* Si on C's site near the interface of SiO2 on the polar faces of 4H-SiC, 0.4 Å into the 4H-SiC from interface 2, the C face, (000-1), of 4H-SiC against SiO2, at a site bonded to 4 Si: DFT (r2SCAN) (remark: one site in one model; the same calculation in HSE06 missed its lab check) defect level (+1/0) above E_V of 4H-SiC 0.15 eV